Computed values

| crystal | space group | system | method | result | lab value |
|---|---|---|---|---|---|
| BAlSb₂ | P4̄m2, tetragonal | +2.4% axial strain in the [110] direction | MACE-MPA-0 (machine-learned potential) | frequency of the lowest Γ-point optical mode (negative values denote imaginary frequencies) 80.62 cm-1 | - |
| YRe2SiC | Cmcm | - | PBEsol | near-Fermi-level density of states (DOS, window half-width ≈ 0.2 eV) 0.431 states/eV per atom | - |
| hafnium silicate (HfSiO₄) | Cmmm, orthorhombic | (001) biaxial strain, ε = +1.2% | PBE | cell parameter a 6.454 Å; lattice constant b 6.658 Å; c 2.958 Å; mass density 7.069 g/cc; mean nearest-neighbor separation 1.875 Å; minimum first-shell distance around Hf 2.053 Å | unstrained HfSiO4 (hafnon, zircon type, I41/amd): density = 7 g/cm³ |
| PbGeSi₁₄ | P4̄2m, tetragonal | - | HSE06 | theoretical minimum direct energy gap 0.549 eV | - |